Computed values

According to MACE-MPA-0 (machine-learned potential), tetragonal Ba2TiNbO6 (space group P4/mmm, tetragonal) has a min. optical phonon freq. at Γ (imag. as negative) of -99.46 cm-1.
At the CHGNet 0.3.0 (machine-learned potential) level, δ-AuSn (space group P63/mmc) shows a min. optical phonon freq. at Γ (imag. as negative) of 13.42 cm-1.